Calculated properties

In2GaAlSb2P2 (P1, #1) was studied in HSE06 (remark: doubtful: it includes the strain energy of another functional's geometry), where its mixing energy relative to In2GaAlP4 and In2GaAlSb4 in the I-4 structure equals 31.23 meV/atom.